LAK on r2SCAN geometries predicts that a Zn atom (neighbours O at 1.91, 1.95 and 2.00 Å; H at 1.69 Å; nearest metal Zn at 3.02 Å; 1.69 Å from the defect) at an O vacancy holding one H (charge -1; as H on metal; the missing O was bonded to 2 In and 2 Zn; nearest metals Zn at 1.7 Å, Zn at 1.9 Å, In at 2.7 Å, In at 2.7 Å and Ga at 3.2 Å) in a-InGaZnO₄ model prepared by cooling at 270 K/ps (remark: such values missed their lab check; a learned potential made the glass; metals trap two of the electrons, and in HSE06 such forms are almost never as stable as charge +1; includes a lasting rearrangement of the glass) has a ⁶⁷Zn quadrupolar coupling constant C_Q of -16.8 MHz and a quadrupole asymmetry parameter η of 0.30.
LAK on r2SCAN geometries predicts that a Zn atom (bonded to 5 O; 2.56 Å from the defect) at interstitial H (charge +1; as a hydroxyl; nearest metals Zn at 2.3 Å, Zn at 2.4 Å, Zn at 2.4 Å, Zn at 2.6 Å and Zn at 2.6 Å) in amorphous In-Zn mixed oxide with a molar In-to-Zn ratio of 1:3 (remark: such values missed their lab check; a learned potential made the glass; the sign means little, as η is near 1) has a ⁶⁷Zn quadrupolar coupling constant C_Q of 9.9 MHz.
LAK on r2SCAN geometries gives a Zn atom (bonded to 4 O; 3.52 Å from the defect) at interstitial H (charge -1; as a hydroxyl; nearest metals Zn at 2.4 Å, Ga at 2.4 Å, Zn at 2.6 Å, Ga at 2.9 Å and Zn at 3.2 Å) in a-InGaZnO (In:Ga:Zn = 1:3:6) (remark: such values missed their lab check; a learned potential made the glass; it may ionize in a larger cell; metals trap two of the electrons, and in HSE06 such forms are almost never as stable as charge +1) a ⁶⁷Zn quadrupolar coupling constant C_Q of 12.4 MHz.
r2SCAN with semicore states gives a Zn atom (bonded to 4 O at 1.93 to 2.07 Å) in amorphous In-Ga-Zn oxide (In:Ga:Zn = 1:1:2) (defect-free, quenched sample 1) (remark: such values missed their lab check; a learned potential made the glass) a ⁶⁷Zn quadrupolar coupling constant C_Q of 27.3 MHz.
r2SCAN with semicore states gives a Zn atom (bonded to 4 O at 1.93 to 1.94 Å) in a-InGaZnO (In:Ga:Zn = 1:3:2) (defect-free, quenched sample 5) (remark: such values missed their lab check; a learned potential made the glass) a ⁶⁷Zn quadrupolar coupling constant C_Q of 11.9 MHz.
HSE06 on r2SCAN geometries gives a Zn atom (bonded to 4 O; 3.49 Å from the defect) at an O vacancy holding two H (charge +2; as one H on metal and a hydroxyl; the missing O was bonded to 2 In and 2 Zn; nearest metals In at 2.0 Å, Zn at 2.1 Å, In at 2.7 Å, Zn at 3.3 Å and Zn at 3.4 Å) in amorphous In-Zn mixed oxide with a molar In-to-Zn ratio of 2:1 (remark: such values missed their lab check; a learned potential made the glass) a ⁶⁷Zn quadrupolar coupling constant C_Q of -25.2 MHz.
HSE06 on r2SCAN geometries predicts that a Zn atom (bonded to 4 O at 1.94 to 2.02 Å) (the higher in coupling of 2 such) in a-InGaZnO (In:Ga:Zn = 5:1:6) (defect-free, quenched sample 2) (remark: such values missed their lab check; a learned potential made the glass) has a ⁶⁷Zn quadrupolar coupling constant C_Q of 31.4 MHz.
HSE06 on r2SCAN geometries gives a Zn atom (bonded to 4 O; 2.60 Å from the defect) at interstitial H (charge +1; as a hydroxyl; nearest metals Zn at 2.3 Å, Ga at 2.4 Å, Zn at 2.6 Å, Zn at 2.8 Å and Ga at 3.1 Å) in amorphous Ga-Zn mixed oxide with a molar Ga-to-Zn ratio of 2:1 (remark: such values missed their lab check; a learned potential made the glass; the sign means little, as η is near 1) a ⁶⁷Zn quadrupolar coupling constant C_Q of -16.4 MHz.
LAK on r2SCAN geometries predicts that a Zn atom (bonded to 4 O; to 5 O without the defect; 3.06 Å from the defect) at interstitial H (charge +1; as a hydroxyl; nearest metals Zn at 2.3 Å, Ga at 2.4 Å, Zn at 2.9 Å, Zn at 3.0 Å and In at 3.0 Å) in a-InGaZnO (In:Ga:Zn = 2:1:1) (remark: such values missed their lab check; a learned potential made the glass; the structure isn't a minimum in HSE06) has a ⁶⁷Zn quadrupolar coupling constant C_Q of -15.0 MHz.
HSE06 on r2SCAN geometries predicts that a Zn atom (bonded to 4 O; 3.37 Å from the defect) at an O vacancy (charge +2; the missing O was bonded to 2 In and 1 Zn; nearest metals In at 2.1 Å, In at 2.4 Å, Zn at 2.7 Å, Ga at 3.1 Å and Zn at 3.4 Å) in amorphous In-Ga-Zn oxide (In:Ga:Zn = 2:1:2) (remark: such values missed their lab check; a learned potential made the glass) has a ⁶⁷Zn quadrupolar coupling constant C_Q of -14.4 MHz.
r2SCAN predicts that a Zn atom (bonded to 4 O; 2.91 Å from the defect) at an O vacancy (charge +2; the missing O was bonded to 2 In, 1 Ga and 1 Zn; nearest metals In at 2.1 Å, In at 2.3 Å, Ga at 2.4 Å, Zn at 2.9 Å and Ga at 3.3 Å) in a-InGaZnO (In:Ga:Zn = 3:1:2) (remark: such values missed their lab check; a learned potential made the glass; includes a lasting rearrangement of the glass) has a ⁶⁷Zn quadrupolar coupling constant C_Q of -32.0 MHz and a quadrupole asymmetry parameter η of 0.60.
r2SCAN with semicore states predicts that a Zn atom (bonded to 4 O at 1.95 to 2.06 Å) (the lower in coupling of 2 such) in a-InGaZnO (In:Ga:Zn = 2:1:3) (defect-free, quenched sample 1) (remark: such values missed their lab check; a learned potential made the glass) has a ⁶⁷Zn quadrupolar coupling constant C_Q of 16.6 MHz.